First-principles data

When n-type carriers in Na2B2O4(OH)4·6H2O in No. 2 is calculated with r2SCAN + spin-orbit coupling, the largest ratio of power factor to scattering time at 300 K is 7.3 ×10¹⁰ W/(m K² s), the largest ratio of power factor to scattering time at 600 K is 15 ×10¹⁰ W/(m K² s) and the largest ratio of power factor to scattering time at 900 K is 19 ×10¹⁰ W/(m K² s).
When ordered In0.5Al0.5N in No. 122 (evaluated at temperature T = 300 K) is calculated with r2SCAN, the 50% thermal conductivity accumulation frequency at 100 nm grain size is 100 1/cm and the 90% thermal conductivity accumulation frequency at 100 nm grain size is 318 1/cm.
When KSb4F13 in No. 82 is calculated with r2SCAN, the specific heat capacity at constant volume c_V (T = 298 K) is 0.507 J/g·K.
When LaSrON in No. 51 (evaluated at temperature T = 300 K) is calculated with r2SCAN, the 50% thermal conductivity accumulation frequency at 100 nm grain size is 69 1/cm and the 90% thermal conductivity accumulation frequency at 100 nm grain size is 172 1/cm.
When thulium sesquisulfide in No. 167 (evaluated at temperature T = 600 K) is calculated with r2SCAN, the cutoff frequency for 50% of the phonon heat transport is 36 1/cm and the cutoff frequency for 90% of the phonon heat transport is 103 1/cm.
When AlIrRhY2 in No. 44 is calculated with r2SCAN, the room-temperature resistivity is 41.0 μΩ·cm.
When ScSrSi4N7 in No. 186 is calculated with HSE06, the high-frequency relative permittivity is 4.69, the refractive index is 2.17, the Δn is 0.002, the optical reflectivity at photon energies below E_g is 0.136 and the electronic contribution to the polarizability is 19.1 Å³ per formula unit.
When ZnO2 in Pa-3 is calculated with r2SCAN, the position of the strongest Raman peak is 882 1/cm, the area percentage of the strongest Raman peak is 56, the Raman efficiency (strongest line) is 470 ×10⁻⁹ per cm per sr, the Raman efficiency summed over all modes is 840 ×10⁻⁹ per cm per sr and the average high-frequency dielectric constant ε_∞ is 3.79.
When Ba3P3N7 in No. 13 (evaluated at temperature T = 600 K) is calculated with r2SCAN, the median heat-carrier MFP is 44 nm, the median group velocity of heat-carrying phonons is 2.9 km/s and the median τ_ph (heat carriers) is 13 ps.
We ran r2SCAN on MgBaPF in No. 129 (evaluated at temperature T = 600 K) and found that its cutoff frequency for 50% of the phonon heat transport is 56 1/cm and its cutoff frequency for 90% of the phonon heat transport is 218 1/cm.
We ran r2SCAN+U on barium nickel vanadate in No. 148 (remark: without LO-TO splitting) and found that its highest optical phonon frequency at Γ is 947 1/cm.
When strontium hafnate in No. 167 is calculated with r2SCAN (remark: has imaginary modes), the largest imaginary phonon frequency is -32 1/cm and the ω_max is 825 1/cm.